Simulation summary

cubic SrRhAs (strontium rhodium arsenide) (P213) by r2SCAN meta-GGA => cell parameter a 6.530 Å, crystal density 6.332 g/cc, average nearest-neighbor distance 2.660 Å